rev-vdW-DF2 gives the reaction Ru(CH2CHCHCH2)(PhEt)* → Ru(CH2CHCHCH)(PhEt)* + H* on Ru(0001) precovered with 0.6 PhEt per nm² (1.59 nm² cell, PhEt: ethylbenzene) (remark: this method missed its lab check on clean surfaces' barriers) an activation barrier from the adsorbed reactant of 0.35 eV and an energy of the transition state relative to the gas-phase reactant of -2.44 eV.

r2SCAN+rVV10//rev-vdW-DF2 predicts that Cl loss from SiClN(CH3)2* to give SiN(CH3)2* and Cl* on the Si-terminated (10-11) facet of hexagonal-phase MoSi2 (remark: the same calculation in rev-vdW-DF2 missed its lab check) has an activation barrier from the adsorbed reactant of 0.65 eV.